Simulation summary

Q: What does r2SCAN give for CmCuZnP2 [P3m1]?
A: The absorptive part of the interband relative permittivity at 3 eV is 15 and the absorptive part of the interband relative permittivity at 5 eV is 11.

Q: What does r²SCAN+U give for Na₂TlNiO₄ [P2/m, no. 10]?
A: The Vzz at the Tl nucleus is -22.2 ×10²¹ V/m², the thallium electric field gradient (EFG) asymmetry parameter is 0.34, the Vzz at the Ni nucleus is -2.85 ×10²¹ V/m², the nickel electric field gradient (EFG) asymmetry parameter is 0.95, the magnitude of the Ni quadrupole coupling constant is 11.2 MHz and the highest-frequency Ni NQR line is 6.37 MHz.

Task: estimate the HSE06 result for MgMn₂AsO₄ [C2/c, no. 15].
Answer: calculated smallest direct gap 0.12 eV

Q: What does r2SCAN give for V3Mn2Ru [P4/mmm]?
A: The magnetic moment per atom is 0.01 μB per atom.